NiCoHfY [No. 26], +2.4% uniaxial strain along [100]; PBEsol; volume: 17.0 Å³ per atom
Al2In4N3Sb3 [No. 8]; PBE; volume: 21.5 Å³ per atom